Calculated properties

Formula	Case	Functional	Remark	Mo 3d5/2 core-level binding energy relative to EF (calibrated against one experimental peak) [eV]	EB(Mo 3d5/2) − EB(substrate Mo 3d5/2) [eV]	Initial-state contribution to the Mo 3d5/2 core-level shift relative to the substrate peak [eV]	ΔBE_final(Mo 3d5/2) vs. substrate peak [eV]
Mo(110) with one threefold-site O atom per two top-layer Mo atoms (2×1 periodicity)	surface Mo atom (bonded to 2 O and 10 Mo, and to O of the adsorbate; 1.1 Å below the adsorbate-free surface's top heavy atom) beside the adsorbed product of the step MeOH → OMe* + H* (MeOH dissociates at a bond to H), 0.89 nm⁻² coverage	r²SCAN ΔSCF on r²SCAN+rVV10 geometries	the product may have lower forms	228.41	0.51	0.64	-0.13